First-principles data

Formula  Theory  Closest V–O contact distance [Å]
Magnéli phase V5O9  r2SCAN+U  1.72